First-principles data

Q: What does GGA-PBE give for InGaAlAs₃ in P3m1?
A: The lattice constant a is 4.165 Å, the lattice constant c is 10.22 Å, the density is 4.719 g/cm³, the mean distance to the nearest neighbour is 2.511 Å and the shortest distance between two atoms is 2.481 Å.

Q: What does PBE+D3(BJ) give for WTiS₂Te₂ in P6̄m2?
A: The lattice constant a is 3.255 Å and the lattice constant c is 13.39 Å.